Computed values

- Cd2YSbO6 (R3): DFT-LDA heat of formation -2.21 eV atom⁻¹
- Ti₂Hf₂CN₃ (P-3m1): DFT (PBEsol) room-temperature resistivity 23.2 μΩ cm
- Ca2Mg3CdSb4 (Cm): DFT (PBEsol) hole eff. mass (directional harmonic avg.) 0.186 m_0, GH 26.46 GPa, Young's modulus E in the Hill approximation 65.96 GPa, largest normal-mode wavenumber at the simulation cell's Brillouin-zone center 269.9 cm⁻¹, CaMg₂Sb₂–CaCd₂Sb₂ mixing energy (P-3m1 endmembers as reference) -4.658 meV/atom, ν_VRH 0.246
- PbHf₃Ba₄O₁₂ (P4/mmm): DFT (PBEsol) bulk modulus B0 156 GPa
- Nb₂TaN₃ (P4/mmm): r2SCAN meta-GGA average volume per atom 12.7 Å³ per atom
- BaSn2 (Fd-3m): r2SCAN meta-GGA heat of formation -0.57 eV atom⁻¹
- ordered Mg₀.₄Zn₀.₆O (I-4m2): DFT (PBEsol) effective mass of electrons 0.24 m_0
- TiAuZn (P4mm): r2SCAN meta-GGA heat of formation -0.32 eV atom⁻¹
- HfOSe (P4/nmm): DFT (PBEsol) average volume per atom 14.3 Å³ per atom
- Sn₄NiIr (R-3m): DFT (PBEsol) (remark: without LO-TO splitting) ω_max(Γ) 181 cm⁻¹
- Hf3NbBi2P2 (P3m1): DFT (PBEsol) computed E_gap 0.00 eV
- calcium orthogermanate (Ca₂GeO₄) (Fddd), with the lattice vectors of Sr₂GeO₄: HISS computed E_gap 5.72 eV